When H interstitial near the amorphous HfO2/amorphous SiO2 interface (1.8 Å into the amorphous HfO2 from interface 1, bonded to 1 O at charge +1, bonded to 2 Hf at charge -1) is calculated with TASK (remark: one site in one model; a metastable level in HSE06; the H stays a proton, with its electrons on the stack's own atoms; not converged with the cell's size; the same calculation in HSE06 missed its lab check), the transition level above valence band of amorphous HfO2 (0/-1) is 2.25 eV. We ran HSE06 on Hf on Al's site near the interface of amorphous HfO2 on amorphous Al2O3 (1.1 Å into the amorphous Al2O3 from interface 1, at a site bonded to 5 O) (remark: one site in one model; a metastable level; the glass itself may hold the carrier; this method missed its lab check) and found that its transition level above valence band of amorphous HfO2 (+1/0) is 5.19 eV, its transition level below conduction band of amorphous HfO2 (+1/0) is 0.37 eV, its transition level above valence band of amorphous Al2O3 (+1/0) is 5.30 eV and its transition level below conduction band of amorphous Al2O3 (+1/0) is 0.14 eV.